substitutional Ir on the Ru site in amorphous Ru72B28, unweighted average over sites
functional: RPBE on r2SCAN geometries
remark: not checked against measurements; a learned potential made the glass
E_sub (vs. bulk Ir and bulk Ru): -0.09 eV

Cu in place of one Si atom in the top plane of the Ni/Si-terminated NiSi(111) surface, axes b < a < c
functional: BEEF-vdW on rescaled rev-vdW-DF2 geometries
remark: the same calculation in rev-vdW-DF2 missed its lab check on pure metals
substitutional energy of Cu at the Si site (μ_Cu and μ_Si from the pure solids): 0.68 eV
segregation energy E_seg with respect to the same type of site at a depth of 4.9 Å (negative if this site is favoured): -0.42 eV

F in place of one Mo atom 1.1 Å below the Si-terminated tetragonal MoSi2(112) surface, F relaxes off the site
functional: rev-vdW-DF2
remark: this method missed its lab check on pure metals; metastable, as the impurity lies over 1 eV lower away from the site
F-for-Mo substitutional energy with μ(F) = E(HF, gas) − ½E(H2, gas) and μ(Mo) = E(solid Mo) per atom: 2.48 eV
segregation energy E_seg with respect to the same type of site at a depth of 5.0 Å (negative if this site is favoured): -1.65 eV

Mg substituting for one Cu atom at a depth of 2.1 Å in Cu(111)
functional: rev-vdW-DF2
remark: this method missed its lab check on pure metals
substitutional energy of Mg at the Cu site (μ_Mg and μ_Cu from the pure solids): -0.14 eV
segregation energy E_seg with respect to the same type of site at a depth of 4.1 Å (negative if this site is favoured): -0.05 eV

Sn substituting for one W atom at a depth of 4.6 Å in W(100)
functional: r2SCAN+rVV10 on rescaled rev-vdW-DF2 geometries
remark: the same calculation in rev-vdW-DF2 missed its lab check on pure metals
E_sub (Sn replacing W, solid α-Sn and solid W references): 2.12 eV

F_Al in CoAl(110) (Al/Co-terminated, site depth 4.1 Å), F moves off-site on relaxation
functional: r2SCAN+rVV10 on rescaled rev-vdW-DF2 geometries
remark: the same calculation in rev-vdW-DF2 missed its lab check on pure metals; the slab may have a lower magnetic state
F-for-Al substitutional energy with μ(F) = E(HF, gas) − ½E(H2, gas) and μ(Al) = E(solid Al) per atom: 5.73 eV

Si-terminated tetragonal WSi2(112) surface with one Si atom at 2.5 Å depth replaced by N, N moves off-site on relaxation
functional: RPBE on rescaled rev-vdW-DF2 geometries
remark: the same calculation in rev-vdW-DF2 missed its lab check on pure metals; metastable, as a structure with a displaced host atom lies lower
ΔE_sub (N from NH3(g) − 3/2 H2(g), Si to Si(s)): 3.29 eV
segregation energy E_seg with respect to the same type of site at a depth of 4.4 Å (negative if this site is favoured): -1.11 eV

Ga in place of one Ir atom 4.6 Å below the stepped Ir(211) surface
functional: rev-vdW-DF2
remark: this method missed its lab check on pure metals
ΔE_sub (Ga from GaH3(g) − 3/2 H2(g), Ir to Ir(s)): -1.63 eV

Hf in place of one Al atom in the top plane of the Al-terminated Al3Ta(110) surface
functional: RPBE on rescaled rev-vdW-DF2 geometries
remark: the same calculation in rev-vdW-DF2 missed its lab check on pure metals
substitutional energy of Hf at the Al site (μ_Hf and μ_Al from the pure solids): 1.23 eV
segregation energy E_seg with respect to the same type of site at a depth of 5.3 Å (negative if this site is favoured): 0.02 eV

F substituting for one Mo atom in the outermost plane of stepped Mo(321), F moves off-site on relaxation
functional: rev-vdW-DF2
remark: this method missed its lab check on pure metals; metastable, as the impurity lies lower away from the site
F-for-Mo substitutional energy with μ(F) = E(HF, gas) − ½E(H2, gas) and μ(Mo) = E(solid Mo) per atom: -1.30 eV
segregation energy E_seg with respect to the same type of site at a depth of 4.0 Å (negative if this site is favoured): -4.96 eV

Si/Ti-terminated Ti5Si3(0001) with one Ti atom 0.2 Å below the surface replaced by N, N moves off-site on relaxation
functional: rev-vdW-DF2
remark: this method missed its lab check on pure metals
ΔE_sub (N from NH3(g) − 3/2 H2(g), Ti to Ti(s)): -1.06 eV
segregation energy E_seg with respect to the same type of site at a depth of 5.1 Å (negative if this site is favoured): -1.72 eV

Ru in place of one Si atom 2.1 Å below the Ru/Si-terminated CsCl-type RuSi(110) surface
functional: RPBE on rescaled rev-vdW-DF2 geometries
remark: the same calculation in rev-vdW-DF2 missed its lab check on pure metals
substitutional energy of Ru at the Si site (μ_Ru and μ_Si from the pure solids): 2.51 eV
segregation energy E_seg with respect to the same type of site at a depth of 4.2 Å (negative if this site is favoured): -0.34 eV

F in place of one Co atom 3.8 Å below the Co/Si-terminated CoSi2(110) surface, F relaxes off the site
functional: BEEF-vdW on rescaled rev-vdW-DF2 geometries
remark: the same calculation in rev-vdW-DF2 missed its lab check on pure metals
ΔE_sub for μ(F) = E(HF gas) − ½ E(H2 gas) and μ(Co) = E(FM solid Co): 2.52 eV

zinc substituted for one silicon atom 1.4 Å beneath the silicon-terminated (011) surface of RhSi with the MnP-type structure, axes chosen so that b < a < c
functional: r2SCAN+rVV10 on rescaled rev-vdW-DF2 geometries
remark: the same calculation in rev-vdW-DF2 missed its lab check on pure metals
substitutional energy of Zn at the Si site (μ_Zn and μ_Si from the pure solids): 1.64 eV
segregation energy E_seg with respect to the same type of site at a depth of 4.2 Å (negative if this site is favoured): 0.08 eV

Hf in place of one Al atom 5.8 Å below the Al-terminated RuAl(100) surface
functional: RPBE on rescaled rev-vdW-DF2 geometries
remark: the same calculation in rev-vdW-DF2 missed its lab check on pure metals
substitutional energy of Hf at the Al site (μ_Hf and μ_Al from the pure solids): -0.38 eV

substitutional Ni at the Ti site 4.2 Å below the Al-terminated γ-TiAl(110) surface, indices given with respect to the four-atom unit cell
functional: rev-vdW-DF2
remark: this method missed its lab check on pure metals
energy of substituting an atom from ferromagnetic solid nickel for titanium, with the removed atom going to solid titanium: 0.25 eV